Simulation summary

theta-Al2O3, H interstitial, charge 0, spin 1/2, about Cs symmetry, nucleus: Al with 4 O at 1.76 to 1.82 Å and 1 H at 1.98 Å, 1.98 Å from the atom with the most spin, mean of 2 alike by hybrid DFT (HSE06) (remark: this charge is never the stable one) → aluminum-27 nuclear quadrupole coupling eQV_zz/h 4.47 MHz, EFG asymmetry parameter η 0.36, net spin within the atom's Voronoi cell 0.026 electrons, net p-electron spin within the atom's projector augmented-wave sphere 0.010 electrons, d-orbital spin population in the atom's PAW sphere 0.012 electrons
aluminum nitride (AlN), As on the N site, charge +3, spin 1/2, about C1 symmetry, nucleus: Al with 4 N at 1.86 to 1.91 Å, 4.96 Å from the atom with the most spin by hybrid DFT (HSE06) → aluminum-27 nuclear quadrupole coupling eQV_zz/h -4.10 MHz, EFG asymmetry parameter η 0.73, net spin within the atom's Voronoi cell 0.007 electrons, integrated s spin density inside the atomic PAW sphere 0.001 electrons, net p-electron spin within the atom's projector augmented-wave sphere 0.004 electrons, d-orbital spin population in the atom's PAW sphere 0.002 electrons